Computed values

Q: What does the study of doping limits (r²SCAN+rVV10, against HSE06's band edges) give for Zn₂P₂Se₆ [No. 12]?
A: The n-type Fermi-level limit below EC is 1.14 eV and the p-type doping limit above the VBM is 0.00 eV.

Task: estimate the r2SCAN result for CsSc3Pt2Sn [I4/mmm].
Answer: volumetric mass density 7.01 g/cm^3, energy above the lowest-energy combination of other phases 85 meV atom⁻¹, cohesive energy 4.80 eV/atom and electronic DOS g(EF) 0.54 per eV per atom

Q: What does r2SCAN give for Pt₂Ni₄Ta₃ [No. 139]?
A: The volume per atom is 14.1 Å³/atom.

Task: estimate the PBEsol result for TiTl₂Li₆O₆ [No. 148].
Answer: volumetric mass density 5.35 g/cm^3 and energy above the lowest-energy combination of other phases 177 meV atom⁻¹

Task: estimate the r2SCAN result for Ga₂ScAu₂AgO₆ [No. 12].
Answer: volume per atom 12.6 Å³/atom

Task: estimate the HSE06 result for Ta₂HfCaO₈ [No. 15] (remark: without LO-TO splitting).
Answer: top zone-centre optical mode 869 1/cm

Q: What does r²SCAN+rVV10 give for SrTh2SiBiSb [P3m1]?
A: The volumetric mass density is 7.72 g/cm^3, the energy above the lowest-energy combination of other phases is 61 meV atom⁻¹, the cohesive energy is 5.07 eV/atom and the electronic DOS g(EF) is 0.21 per eV per atom.

Q: What does r2SCAN give for Co2IrGe3As3 [Pc] (remark: the magnetic order is undecided)?
A: The largest atomic magnetic moment is 0.75 Bohr magnetons, the magnetisation μ0M is 0.00 T, the magnitude of the spin polarisation P at the Fermi energy is 0.00 % and the energy by which FM order is favored over the best competing order is -1 meV per magnetic atom.